Computed values

With HSE, we obtain for interstitial H near the interface of Al2O3 on As-terminated In0.5Ga0.5As(001) (0.3 Å into the amorphous Al2O3 from interface 2, the lower As-terminated (001) face of In0.5Ga0.5As against Al2O3, bonded to 1 O at charge +1, bonded to 2 Al at charge -1) (remark: one site in one model; one charge is only metastable; includes a wider rearrangement of the stack; the H stays a proton, with its electrons on the stack's own atoms; this method missed its lab check) a transition level above valence band of In0.5Ga0.5As (+1/0) of 0.83 eV, a transition level below conduction band of In0.5Ga0.5As (+1/0) of -0.32 eV, a transition level above valence band of amorphous Al2O3 (+1/0) of 4.43 eV and a transition level below conduction band of amorphous Al2O3 (+1/0) of 1.01 eV.